Calculated properties

LDA gives a 2D slab of Mg1 O4 Sn3 [I4mm] (layer count 2) (remark: doubtful) an electron work function of 2.68 eV.

r2SCAN+rVV10 gives a (110)-oriented surface of Cr1 H6 K3 [Fm$\bar{3}$m] (thickness t = 11.9 Å) an electron affinity of 1.35 eV.

SevenNet-l3i5+D3(BJ) (machine-learned potential) predicts that As4 Ga2 In3 Sb1 [Cm] has a V/N of 27.5 Å3/atom.

r²SCAN gives WPt3 [P63/mmc] a ΔH$_{f}$ of -0.22 eV atom⁻¹.

LDA predicts that a neutral Ta vacancy in TaSn2S2Se4 [P3m1] (36-atom cell, from the pure elements) (remark: doubtful: it includes the strain energy of another functional's geometry) has an E$_{f}$ of 3.06 eV.

optB88-vdW predicts that a neutral Zr vacancy in Zr2PdNiCu2Ga2 [P-4m2] (32-atom cell) has a near-Fermi-level density of states (DOS, window half-width ≈ 0.4 eV) of 0.497 states/eV per atom.

GGA-PBEsol predicts that substitutional Ni on the N site in C1 N1 [Pnnm] (1 out of 24) has a substitution energy E$_{sub}$ of 4.30 eV.

GGA-PBEsol predicts that a neutral native Sc interstitial in Sc1 Se8 Zr4 [R$\bar{3}$m] (26 atoms per supercell) has a near-Fermi-level density of states (DOS, window half-width ≈ 0.4 eV) of 0.459 states/eV per atom.